DFT results

* N_O close to the SiO2–Si3N4 interface, 0.3 Å into the amorphous Si3N4 from interface 2, at a site bonded to 2 Si: HISS (remark: one site in one model; the same calculation in HSE06 missed its lab check) trap energy ET − EV for the 0/-1 transition, with respect to the a-Si3N4 valence band 2.00 eV
* an N vacancy near the interface of Si3N4 on the polar faces of Al0.25Ga0.75N, 1.4 Å into the Al0.25Ga0.75N from interface 1, the metal face, (0001), of Al0.25Ga0.75N against Si3N4, at a site bonded to 4 Ga: hybrid DFT (HSE06) (remark: one site in one model; a metastable level; this method missed its lab check) trap energy ET − EV for the +2/+1 transition, with respect to the a-Si3N4 valence band -0.20 eV, trap depth below the conduction band of amorphous Si3N4, +2/+1 transition 4.64 eV